First-principles data

## LaFe3Ge2 [P63/mmc], As substituting for Ge, 1 in 12
HSE06 hybrid DFT results
DOS near EF (about ±0.4 eV): 0.388 states/eV per atom
spin polarization around the Fermi energy: -14.35 %
total magnetic moment per cell: 44.64 μ_B
largest on-site spin moment: 2.983 μ_B

## alpha-MgCl2 [R-3m], sheet, 2 layers
r2SCAN+D3(BJ) results
electron affinity (EA): 1.68 eV

## ordered Zn0.2Cd0.4Hg0.4Se0.4Te0.6 [Cm, #8]
r2SCAN meta-GGA results
E_form: -0.45 eV per atom

## ordered In0.6Al0.4P0.4As0.6 [Imm2, #44]
PET-OMat-S+D3(BJ) (machine-learned potential) results
K0: 65 GPa

## Cs2PdHgCl6 [I4/mmm, #139], (100) surface plane, 3.7 Å film
PET-OMAD-S+D3(BJ) (machine-learned potential) results
surface energy σ: 0.34 J m-2

## ordered SrS0.25Se0.75 [P2/c, #13], antimony on the selenium site (site 3 of 3), 1 in 12
r2SCAN+D4 results
total magnetic moment per cell: 1 μ_B
largest on-site spin moment: 0.529 μ_B

## Mg3Pd, (11-20) film, about 12 Å thick
HSE06 hybrid DFT results
electron work function: 3.82 eV

## ZrPd2Sb [P63/mmc], neutral Pd vacancy, 32-atom cell
HSE06 hybrid DFT results
DOS near EF (about ±0.4 eV): 0.388 states/eV per atom

## alpha-SrSiO3, bromine on the oxygen site (site 4 of 5), 1 in 18
DFT-LDA results
total magnetic moment per cell: 0.998 μ_B
largest on-site spin moment: 0.220 μ_B

## MnS2O6F2 [P-3], sheet, 3 layers
HSE06+D3(BJ) results
net spin moment: 0.45 Bohr magnetons per atom

## ordered SrNa2Se1.5S0.5 [Cm, #8]
HSE06 hybrid DFT results
remark: doubtful: it includes the strain energy of another functional's geometry
ΔE_mix vs. P-3m1 SrNa2S2 and P-3m1 SrNa2Se2: 4.352 meV atom⁻¹

## ordered Ga0.5Al0.5Te0.375Se0.625 [P3m1, #156], neutral tellurium vacancy (site 2 of 3), 48-atom cell
HSE12 results
calculated widest band gap in the vicinity of the Fermi level: 0.725 eV
calculated E_LUMO − E_HOMO: 0.725 eV

## USn3 [P4/mmm, #123], neutral uranium vacancy, 32-atom cell
DFT (PBEsol) results
remark: doubtful
total magnetic moment per cell: 2.283 μ_B

## InGaSbBi [I2_12_12_1, #24]
r2SCAN meta-GGA results
mean bond length at the Ga site for 4-fold coordination: 2.732 Å

## WSi7C8 [Pm, #6], boron on the carbon site (site 2 of 8), 1 in 16
r2SCAN meta-GGA results
lattice parameter a: 5.451 Å
unit cell dimension b: 3.104 Å
unit cell dimension c: 10.29 Å
doped-site bond distance d_avg, averaged over the 4 nearest neighbours: 1.923 Å
per-atom volume change ΔV/V0: 1.457 %

## YAuO2 [R-3m, #166]
DFT (PBEsol) results
cell volume per atom: 16.2 Å^3/atom